Calculated properties

At the r²SCAN on HSE06 geometries level, vanadium at the Al position in wurtzite aluminum nitride in P6$_3$mc, No. 186 (charge 0, spin 1, about C3v symmetry, nucleus: Al with 4 N at 1.88 to 1.90 Å, 3.12 Å from the atom with the most spin, mean of 3 alike) (remark: the isotropic part lacks core polarization) shows an a$_{iso}$(²⁷Al) of 4.55 MHz and a ²⁷Al dipolar hyperfine coupling b (A$_∥$ = a$_{iso}$ + 2b) of 0.57 MHz. According to r²SCAN on HSE06 geometries, the (F$_{\mathrm{O}}$–Zn$_{\mathrm{Al}}$) defect complex in corundum (aluminum oxide) (charge -1, spin 1/2, about C1 symmetry, nucleus: Al with 5 O at 1.83 to 2.00 Å, 3.27 Å from the atom with the most spin) (remark: this charge is never the stable one; the isotropic part lacks core polarization) has an a$_{iso}$(²⁷Al) of 389 MHz and a ²⁷Al dipolar hyperfine coupling b (A$_∥$ = a$_{iso}$ + 2b) of 16.7 MHz.